First-principles data

At the hybrid DFT (HSE06) level, a native oxygen interstitial in hexagonal lanthanum(III) oxide in P-3m1, No. 164 (overall spin moment 0 μB when the defect charge is 0, 1 μB when it is -1, metastable arrangement when it is 0) (remark: one charge is never the lowest (negative U)) shows a ΔQ (0/-1) of 6.29 amu^½ Å and a maximum displacement of any atom between the q = 0 and q = -1 geometries of 0.93 Å.
At the r²SCAN+rVV10 level, the reaction Si-N-H* + WF6 → Si-N-WF5* + HF (next cycle's ligand exchange; following N-H* + SiCl4 → N-SiCl3* + HCl and then N-SiCl3* + NH3 → N-SiCl2(NH2)* + HCl and then N-SiCl2(NH2)* + NH3 → N-SiCl(NH2)2* + HCl and then N-SiCl(NH2)2* + NH3 → N-Si(NH2)3* + HCl; the grafted Si is bonded to one NH of the surface) on β-Si3N4(0001) with 6.0 NH2 and 6.0 NH per nm² (1.50 nm² cell) shows an ε_HOMO of the starting slab relative to the vacuum level of -4.33 eV, a slab ε_LUMO referenced to the vacuum level (before reaction) of -0.68 eV and a Δμz per cell at the TS relative to the surface before reaction (z along the outward normal) of -0.57 e Å.
According to rev-vdW-DF2, the dissociation of adsorbed CH3 into adsorbed CH2 and H on Rh(211) with 7.5 preadsorbed CH3 per nm² (slab area 1.07 × 10⁻¹⁴ cm² per cell) (remark: this method missed its lab check on clean surfaces' barriers; the layer rearranges into a higher form than its reference, and a lower one may exist) has an activation barrier relative to the adsorbed reactant of 0.36 eV and a ΔETS relative to the clean surface (gas-phase reference for both) of 1.07 eV.
According to DD-r²SCAN, a missing aluminum atom neighboring a missing nitrogen atom in wurtzite aluminum nitride (spin magnetic moments of 1 and 0 μB in charge states -1 and -2, respectively) (remark: such values missed their lab check) has a relaxation energy in charge state -1, from the equilibrium geometry of charge state -2 of 1.01 eV, a dimensionless Huang–Rhys coupling constant S for the defect relaxing in charge state -1 from its charge -2 geometry of 23, an effective phonon frequency ħΩ for charge state -1 in the -1/-2 configuration coordinate diagram of 38 meV, a relaxation energy in charge state -2, from the equilibrium geometry of charge state -1 of 1.24 eV, a dimensionless Huang–Rhys coupling constant S for the defect relaxing in charge state -2 from its charge -1 geometry of 25 and an effective phonon frequency ħΩ for charge state -2 in the -1/-2 configuration coordinate diagram of 45 meV.